DFT results

| formula | symmetry | case | method | remark | result |
|---|---|---|---|---|---|
| CoGe2Al6 | P-62m | - | HSE | doubtful: it includes the strain energy of another functional's geometry | formation enthalpy -0.1 eV atom⁻¹ |
| gadolinium niobate (GdNbO4) | I41/amd | at the lattice parameters of GdVO4 | r²SCAN | - | lowest zone-centre optic mode frequency (negative when imaginary) -92.30 cm^-1 |